Simulation summary

Crystal & Symmetry & Case & Functional & Remark & Density of states within about 0.4 eV of the Fermi level [states/eV per atom] \\
\hline
AlB2-type ScB$_{2}$ & P6/mmm & scandium-site calcium, 1 of 8 replaced & PBEsol & - & 0.297 \\
tetragonal SnIn$_{2}$AgSr & I4mm & neutral silver self-interstitial, 25-site supercell & PBEsol & - & 0.289 \\
LaAg4Si2 & P2/m & - & OFR2 & - & 0.342 \\
triclinic IrAl$_{7}$Pd$_{8}$ & P1 & mid pair & PBEsol & doubtful: the average over energy may be far from the value at the Fermi level itself, and can even change the other way & 0.396 \\